{"compound": "Ta3Nb5Pt2", "space_group": "Amm2", "method": "LDA", "remark": "doubtful: it includes the strain energy of another functional's geometry", "energy of mixing ΔE_mix (reference states: Ta₄Pt and Nb₄Pt, both in space group Fmmm) [meV atom⁻¹]": 1.435}